Computed values

ordered Ba₀.₅Sr₀.₅ZrO₃ (R3, No. 146); r2SCAN+D3(BJ); me* 0.54 m_e
AuBa₂N (R3m, No. 160); WC; me* 0.22 m_e
In2AlAs3 (C2221); optB86b-vdW; me* 0.03 m_e
diindium pentatelluride (In₂Te₅) (I4/m, No. 87); DFT-r2SCAN (remark: doubtful); me* 0.32 m_e
AlAsIn₂P₂ (P3m1, No. 156); N12; me* 0.10 m_e
AsCdGaS (R3m, No. 160); DFT-HSE06; me* 0.08 m_e
Ca5MgTe6 (P31m); TASK; me* 0.57 m_e
Li2SnGeSe4 (Cm); mBJ; me* 0.51 m_e
AuCl₆Cu (R3̄, No. 148); HISS; me* 0.94 m_e
BaBi2S2O4 (C2); DFT-PBEsol; me* 0.30 m_e
tetragonal scheelite lutetium niobate; DFT-r2SCAN (remark: doubtful); me* 2.32 m_e
ordered In₀.₂Sc₀.₂Ga₀.₂Al₀.₄N (Cm, No. 8); DFT-PBEsol; me* 0.30 m_e
ordered PbZnSe₁.₅Te₀.₅ (Cm, No. 8); DFT-r2SCAN (remark: doubtful); me* 0.25 m_e
ordered In₀.₂Ga₀.₈N (R3m, No. 160); DFT-r2SCAN; me* 0.13 m_e
GeMg₄S₂Se₃ (Cm, No. 8); DFT-r2SCAN; me* 0.14 m_e
AsGa₃PSb (Cm, No. 8); DFT-PBEsol; me* 0.04 m_e
CaSnN2 (I-42d); r2SCAN+D3(BJ)-ATM; me* 0.27 m_e
ordered Si₃Sn₀.₅Ge₁.₅C (Fmm2, No. 42); HSE12s; me* 0.24 m_e
HgPbS₂ (Pmc2₁, No. 26); DFT-PBEsol; me* 0.46 m_e
NaCaCoH6 (F-43m); DFT-r2SCAN; me* 0.72 m_e
As₃CdMgPPbSi (P1, No. 1); DFT-r2SCAN (remark: doubtful); me* 0.07 m_e
Mg₆O₈Zr (Fm3̄m, No. 225); DFT-HSE06; me* 0.37 m_e
AsPS₆Ti (R3, No. 146); MN15-L; me* 2.01 m_e
Tl2MnSnSe4 (I-42m); DFT-r2SCAN; me* 0.40 m_e
Ba₂F₈Si (C2/m, No. 12); SCAN+rVV10; me* 0.58 m_e
Cl₄Po₃Te (Cm, No. 8); optPBE-vdW; me* 0.26 m_e
Li3YSc2S3Te3 (P31m); DFT-PBEsol; me* 1.35 m_e
AsBaK (F4̄3m, No. 216); TASK; me* 1.33 m_e
KTe₂Tl (I4/mcm, No. 140); DFT-r2SCAN; me* 0.20 m_e
AuCuGa₂S₄ (I4̄, No. 82); HLE17; me* 0.18 m_e
Al₂As₆BGaIn₂ (Cm, No. 8); r2SCAN+D3(BJ); me* 0.10 m_e
half-Heusler TiIrAs (F-43m); DFT-r2SCAN; me* 0.24 m_e